Calculated properties

r2SCAN on r2SCAN+rVV10 geometries predicts that a surface N atom (bonded to H and Si, and to B of the adsorbate; donating an H bond to N; level with the adsorbate-free surface's top heavy atom) beside the adsorbed product of the step N-BCl2* + NH3 → N-BCl(NH2)* + HCl (earlier: BCl3 binds at N-H and loses Cl as HCl) on β-Si3N4(0001) with 6.0 NH2 and 6.0 NH per nm² (coverage 0.67 per nm²) (remark: the product may have lower forms) has a Bader charge of N (ground state) of -2.00 e and a Bader charge of N (with the core hole, counting its charge) of -1.60 e.

ωB97X-D3(BJ) gives the gas-phase reaction NH3 + cyclo[NHSiH2NHSiH2] → NH2SiH2NHSiH2NH2 (second reactant: a molecular model of a silazane ring of two Si; surface modeled: silicon nitride) a Hirshfeld charge on the Si at the reaction site in the product of 0.40 e.

r2SCAN with spin–orbit coupling + Boltzmann transport with a constant mean free path gives ZrMoGe in Pnma (r2SCAN structure, axes b < a < c) (remark: the same calculation in r2SCAN missed its lab check; a component's sign depends on the scattering that is assumed) an ordinary weak-field Hall coefficient at 295 K (negative if electron-like) (field along a) of 1.55 ×10⁻¹⁰ m³/C, an ordinary weak-field Hall coefficient at 295 K (negative if electron-like) (field along b) of -3.04 ×10⁻¹⁰ m³/C, an ordinary weak-field Hall coefficient at 295 K (negative if electron-like) (field along c) of -0.954 ×10⁻¹⁰ m³/C and an ordinary weak-field Hall coefficient at 295 K (negative if electron-like) (averaged over directions) of -0.816 ×10⁻¹⁰ m³/C.

rev-vdW-DF2 predicts that substitutional O at the Ir site 0.6 Å below the Si-terminated IrSi(011) surface (axes b < a < c, O relaxes off the site) has a height of O above the clean surface's top atoms of 0.89 Å, a displacement of O from the lattice site of 1.63 Å, a distance from O to the nearest Si of 1.72 Å, a Bader charge of O of -1.55 e and a largest displacement of a host atom of 0.96 Å.

r2SCAN ΔSCF gives an O atom (of a hydroxyl; neighbours Ga at 1.94 Å (which has 4 O), In at 2.15 Å (5 O); H at 0.970 Å; 0.97 Å from the defect) at interstitial H (charge -1; as a hydroxyl; nearest metals Ga at 2.4 Å, In at 2.6 Å, Ga at 2.9 Å, Ga at 3.0 Å and Ga at 3.1 Å) in a-In-Ga-O (cation ratio In:Ga = 1:1) (remark: a learned potential made the glass; metals trap two of the electrons, and in HSE06 such forms are almost never as stable as charge +1; includes a lasting rearrangement of the glass; without the cell's charged background, about 0.2 eV higher per unit of positive charge) a core-level O 1s binding-energy shift (relative to its element's mean in the defect-free film) of 1.50 eV.

r2SCAN with semicore states gives an In atom (bonded to 5 O at 2.06 to 2.29 Å) in amorphous oxide with a metal composition of In:Ga:Zn = 10:1:1 (defect-free, quenched sample 1) (remark: such values missed their lab check, which had only other elements; a learned potential made the glass; the sign means little, as η is near 1) a quadrupole coupling C_Q of ¹¹⁵In of 201 MHz.

optB88-vdW//rev-vdW-DF2 gives C$_{2}$H$_{4}$* → CH$_{2}$CH* + H* on Ir(111) precovered with 3.9 CH$_{3}$C/nm² (1.03 nm² cell) (remark: the same calculation in rev-vdW-DF2 missed its lab check on clean surfaces' barriers) an activation barrier from the adsorbed reactant of 0.58 eV, a reverse activation barrier from the separately adsorbed products of 0.63 eV and an energy of the transition state less that on the clean surface, both relative to the gas of 0.42 eV.

r2SCAN with semicore states predicts that an In atom (bonded to 6 O at 2.11 to 2.52 Å) in In$_{2}$O$_{3}$ with an amorphous structure (defect-free, quenched sample 4) (remark: such values missed their lab check, which had only other elements; a learned potential made the glass) has a quadrupole coupling C_Q of ¹¹⁵In of -206 MHz.

PBE0-D3(BJ)//ωB97X-D3(BJ) predicts that the gas-phase dissociation YCl2(NEtMe) → YCl2 + NEtMe (remark: not checked against measurements) has a bond dissociation energy at 0 K of 3.66 eV.

DD-RSH-CAM gives a Ru$_\text{i}$ center in B-Nb$_{2}$O$_{5}$ in C2/c, #15 (remark: a lower state may be missing; less sure for a partly filled d or f shell; an unsure finite-size correction; the carriers may be the host's own; a charge may not be stable; this method missed its lab check) a transition level above valence band (+6/+5) of 0.71 eV and a transition level below conduction band (+6/+5) of 4.26 eV.

transition-state theory on rev-vdW-DF2//r2SCAN+rVV10 predicts that the reaction Si-H* + AlMe3 → Si-AlMe2* + CH4 (ligand exchange on a hydrogen-ended surface) on Si(100) (2×1) surface with two H per dimer, one on each dimer atom (1.18 nm² cell) (remark: not checked against measurements) has a log10 of the rate of crossing the barrier in s⁻¹ (from the gas at 1 Torr, per free site, 100 °C) of -6.5, a log10 of the rate of crossing the barrier in s⁻¹ (from the gas at 1 Torr, per free site, 200 °C) of -5.1, a log10 of the rate of crossing the barrier in s⁻¹ (from the gas at 1 Torr, per free site, 300 °C) of -4.2, a log10 of the rate of crossing the barrier in s⁻¹ (from the gas at 1 Torr, per free site, 400 °C) of -3.5, a log10 of the rate constant of crossing the barrier in s⁻¹ (from the adsorbed state, 100 °C) of 0.3 and a log10 of the rate constant of crossing the barrier in s⁻¹ (from the adsorbed state, 200 °C) of 2.8.

rev-vdW-DF2 predicts that an ordered monolayer of the phosphonic acid C8H19O3P (R-PO(OH)2 → RPO3H* + H*, R = octyl, H* on a surface anion) on bare anatase TiO2(101) (2.58 molecules per nm², 1 per cell) (remark: this kind of calculation missed its lab check; such tilts were far too large) has a tilt of the tails from the surface normal of 65 degrees.